According to HSE06, α-quartz SiO2 (P3221) (-0.5% biaxial strain in the (0001) plane) has a calculated band gap of 7.72 eV. In the lab, unstrained SiO2 (quartz, P3121) shows a band gap of 9.0 eV (approximate).
At the MACE-MPA-0 (machine-learned potential) level, monoclinic Ge3Si3N8 (Cc, monoclinic) shows a shear modulus (Hill average) of 103.2 GPa, a Young's modulus (Hill average) of 260.3 GPa, a Poisson's ratio (Hill average) of 0.261, a Vickers hardness (empirical estimate) of 15.58 GPa, a longitudinal speed of sound in a polycrystal of 8.703 km/s and a transverse speed of sound in a polycrystal of 4.949 km/s.